{"formula": "monoclinic CrF6MoTl", "sg": "No. 15", "xc": "r2SCAN+U", "average Bader volume per Tl atom [Å³]": 32.1, "average Bader volume per Cr atom [Å³]": 11.0, "average Bader volume per Mo atom [Å³]": 13.3, "average Bader volume per F atom [Å³]": 16.2}
{"formula": "Ca2Rh4Ga3Sn", "sg": "P-4m2", "xc": "r²SCAN", "ΔHf [eV per atom]": -0.72}
{"formula": "RuSn6Bi2", "sg": "P-62m", "xc": "r2SCAN+rVV10", "Bi 6s PDOS per atom integrated over occupied states": 1.8, "mean energy of the filled bismuth 6s states measured from the Fermi level [eV]": -10.84, "Bi 6p PDOS per atom integrated over occupied states": 3.0, "mean energy of the filled bismuth 6p states measured from the Fermi level [eV]": -3.06}
{"formula": "monoclinic HfLaO11Ta3", "sg": "No. 5", "xc": "HSE", "theoretical Eg [eV]": 5.00}
{"formula": "rhombohedral CrNi5O24P6", "sg": "No. 146", "xc": "r2SCAN+U shifted to the HSE06 gap", "n⊥c (λ = 589 nm)": 0.99, "refractive index for 589 nm light polarised parallel to the c-axis": 1.00}
{"formula": "CuFeAsO6", "sg": "C2/c", "xc": "r2SCAN+U shifted to the HSE06 gap", "principal refractive index at 589 nm (axis inclined 21° to c)": 3.06, "index of refraction along b at a wavelength of 589 nm": 3.44, "n (λ = 589 nm, E at 15° to a)": 3.56}
{"formula": "monoclinic O6PdSr2Te", "sg": "No. 12", "xc": "r²SCAN", "modulus of rigidity [GPa]": 43.6, "modulus of elasticity [GPa]": 117, "negative ratio of transverse to axial strain": 0.34, "ρ [g/cm^3]": 6.07, "bulk modulus (K) [GPa]": 114, "universal anisotropy factor AU": 2.6}
{"formula": "BaRh2P4", "sg": "I4/mmm", "xc": "r²SCAN", "ΔHf [eV per atom]": -0.88}
{"formula": "orthorhombic C2Mn3Sc", "sg": "No. 38", "xc": "r²SCAN", "V/N [Å³/atom]": 11.7}
{"formula": "Ca2Pt2Ga", "sg": "Immm", "xc": "r²SCAN", "absolute value of the nuclear quadrupole coupling constant of gallium [MHz]": 47.4, "highest-frequency Ga NQR line [MHz]": 24.4}
{"formula": "monoclinic CaCe2Rb3S6", "sg": "No. 12", "xc": "r2SCAN+rVV10", "N(EF) [per eV per atom]": 0.90}
{"formula": "χ-phase Re24Ti5", "xc": "r²SCAN", "average Bader volume per Ti atom [Å³]": 9.5, "average Bader volume per Re atom [Å³]": 16.4}
{"formula": "orthorhombic Mg3Mn2O8", "sg": "No. 64", "xc": "r2SCAN+U", "bulk modulus divided by modulus of rigidity": 1.77, "longitudinal speed of sound [km s⁻¹]": 7.61, "transverse sound velocity [km s⁻¹]": 4.32, "average sound speed v_avg [km s⁻¹]": 4.80, "TD [K]": 647, "κL,min [W/mK]": 1.9}
{"formula": "orthorhombic NiRu3Zr4", "sg": "No. 47", "xc": "r²SCAN", "magnetization M [μB/atom]": 0.00}
{"formula": "Ca2Pd2Cu4P5", "sg": "I4/mmm", "xc": "r²SCAN", "Vzz(Ca) [×10²¹ V/m²]": -0.47, "Ca-site field-gradient asymmetry parameter": 0.00, "absolute value of the nuclear quadrupole coupling constant of calcium [MHz]": 0.459, "highest-frequency Ca NQR line [MHz]": 0.098, "Vzz(Cu) [×10²¹ V/m²]": 1.16, "Cu-site field-gradient asymmetry parameter": 0.27}
{"formula": "orthorhombic C10H5N3O2", "sg": "No. 33", "xc": "r2SCAN+rVV10", "distance between the nearest carbon and hydrogen atoms [angstrom]": 1.08, "distance between the nearest carbon and nitrogen atoms [angstrom]": 1.16, "distance between the nearest oxygen and nitrogen atoms [angstrom]": 1.22, "nearest-neighbour C–C distance [angstrom]": 1.37}
{"formula": "TaVRu2Sb2", "sg": "Pm", "xc": "r²SCAN", "theoretical Eg^dir [eV]": 0.71, "theoretical energy gap including spin-orbit interaction [eV]": 0.46}
{"formula": "Ti4C2ON", "sg": "R-3m", "xc": "r²SCAN", "wavelength of the dip in reflectivity [nm]": 550, "dip reflectivity R_dip [%]": 24}
{"formula": "monoclinic AuLiS2Sr", "sg": "No. 13", "xc": "r²SCAN", "theoretical Eg^dir [eV]": 2.83, "theoretical energy gap including spin-orbit interaction [eV]": 2.33}
{"formula": "Sr2Pd5Ga4", "sg": "Fmmm", "xc": "r²SCAN", "distance between the nearest palladium and gallium atoms [angstrom]": 2.50, "distance between the nearest strontium and gallium atoms [angstrom]": 3.29}
{"formula": "monoclinic CeNa2S4Y", "sg": "No. 10", "xc": "r2SCAN shifted to the HSE06 gap", "index of refraction at 589 nm for light polarized perpendicular to the ab-plane": 2.04, "n (E ∥ a, λ = 589 nm)": 2.16, "index of refraction along b at a wavelength of 589 nm": 2.16}
{"formula": "orthorhombic GaMnS5Sn2", "sg": "No. 36", "xc": "r2SCAN+rVV10", "remark": "metallic, and in good metals electrons carry most of the heat", "bulk modulus divided by modulus of rigidity": 1.57, "longitudinal speed of sound [km s⁻¹]": 3.38, "transverse sound velocity [km s⁻¹]": 1.99, "average sound speed v_avg [km s⁻¹]": 2.20, "TD [K]": 235, "κL,min [W/mK]": 0.53}
{"formula": "orthorhombic CeMoN3", "sg": "No. 62", "xc": "r²SCAN", "mean interband ε″ (800–2500 nm)": 19}
{"formula": "HfZrNi", "sg": "Cm", "xc": "r²SCAN", "Hf 5d PDOS per atom integrated over occupied states": 3.1, "mean energy of the filled hafnium 5d states measured from the Fermi level [eV]": -1.86, "Zr 4d PDOS per atom integrated over occupied states": 3.2, "mean energy of the filled zirconium 4d states measured from the Fermi level [eV]": -1.79, "Ni 3d PDOS per atom integrated over occupied states": 8.8, "mean energy of the filled nickel 3d states measured from the Fermi level [eV]": -2.47}